Computed values

β-Si3N4(0001) with 6.0 OH and 6.0 NH per nm², carrying the product of O-H* + Mo(C6H6)2 → O-Mo(C6H6)(C6H6·H)*, reaction Mo(C6H6)(C6H6·H)* + H2 → MoH(C6H6)(C6H6·H)* + H* (with that H on an atom that held the fragment), slab cell with a surface area of 1.50 nm² by HSE06-D3(BJ)//r²SCAN+rVV10 (remark: not checked against measurements; a higher saddle may lie on the way; a lower path may exist; the slab has a lower form) -> reaction barrier from the adsorbed state 0.98 eV, ΔE‡ relative to the separated reactants 0.88 eV
surface product of Mo(NMe2)4 + O-H* → O-Mo(NMe2)3* + NHMe2 on a-HfO2 with 6.7 OH sites per square nanometer, reaction Mo(NMe2)3* + H2 → MoH(NMe2)2* + HNMe2, slab cell with a surface area of 1.19 nm² by optB88-vdW//r²SCAN+rVV10 (remark: not checked against measurements; one patch of a glass that a learned potential made; the precursor's own reaction is doubtful) -> reaction barrier from the adsorbed state 0.80 eV, ΔE‡ relative to the separated reactants 0.68 eV, reaction energy before product desorption, relative to the separated reactants -0.10 eV, ΔE_r for non-interacting reactants going to non-interacting products 0.67 eV, reaction energy for desorption of the gaseous product 0.77 eV
Si(100)-(2×1) with H-Si-Si-H surface dimers (one H per dimer atom), reaction Ru(acac)2(CO)2 → RuC12H14O6* (in which the surface's Si-Si bond parts; Ru(acac)2(CO)2 = bis(acetylacetonato)dicarbonylruthenium), slab cell with a surface area of 2.36 nm² by HSE06-D3(BJ)//r²SCAN+rVV10 (remark: r2SCAN+rVV10 missed its lab check on barriers) -> reaction barrier from the adsorbed state 2.43 eV, ΔE‡ relative to the separated reactants 1.72 eV
pristine (100) surface of TiN, reaction C2H6ClSi* → CH3* + CH3ClSi* at a full inhibitor layer of dichlorodimethylsilane (bound by SiMe2Cl2 → SiC2H6Cl* + Cl*; 1.7 per nm²), slab cell with a surface area of 1.78 nm² by rev-vdW-DF2//r²SCAN+rVV10 (remark: r2SCAN+rVV10 missed its lab check on layers' densities and losses) -> energy barrier to reaction 1.74 eV
Si0.5Ge0.5(100), with OH on each dimer's Si and H on its Ge, on alternate sides of the row, reaction O-H* + MoO2Cl2 → O-MoOCl2(OH)*, 1.22 nm² cell by r²SCAN+rVV10 (remark: this method missed its lab check on barriers; a lower, reacted state exists; one random arrangement of the alloy) -> reaction barrier from the adsorbed state 0.97 eV
amorphous WO3 with 4.1 OH per nm² (a model of tungsten's native oxide), carrying the product of MoO2(acac)2 → MoO2(acac)* + acac*, reaction MoO2(acac)* + H2 → (MoO2(acac)·H2)* (with its H-H bond parted), slab cell with a surface area of 1.46 nm² by optB88-vdW//r²SCAN+rVV10 (remark: not checked against measurements; a spin crossing wasn't calculated; one patch of a glass that a learned potential made; the path was followed in a higher electronic state; the precursor's own reaction is doubtful) -> reaction barrier from the adsorbed state 1.69 eV, ΔE‡ relative to the separated reactants 1.58 eV
(2×1) oxygen-covered W(110) surface (½ ML in threefold sites), reaction C4H9S* → C4H8 + S* + H* at a full inhibitor layer of butanethiol (bound by BuSH → C4H9S* + ½ H2; 5.3 per nm²), slab cell with a surface area of 1.70 nm² by r²SCAN+rVV10 (remark: this method missed its lab check on layers' densities and losses; a higher saddle may lie on the way) -> energy barrier to reaction 1.83 eV
bare cubic TaN(100), distorted, reaction Mo(PhEt)2 → C16H19Mo* + H* (by C-H scission, on the surface's metal atoms; Mo(PhEt)2 = bis(ethylbenzene)molybdenum), 1.54 nm² cell by rev-vdW-DF2//r²SCAN+rVV10 (remark: r2SCAN+rVV10 missed its lab check on barriers; a higher saddle may lie on the way; a structure isn't fully relaxed; its electronic state is in doubt; the adsorbed molecule has a nearly broken bond; the ideal slab's distortion is peculiar to this cell) -> reaction barrier from the adsorbed state 0.56 eV